DFT results

[r2SCAN ΔSCF on HSE06+D3(BJ) geometries] amorphous Al2O3 film on a monolayer of MoS2, O atom (bonded to 3 Al at 1.76 to 1.84 Å; 1.9 Å into the amorphous Al2O3 from the interface) in a stack (remark: atoms' shifts narrowly missed their lab check; one small model of the interface): core-level O 1s binding-energy shift (relative to the mean line inside the amorphous Al2O3) = 0.18 eV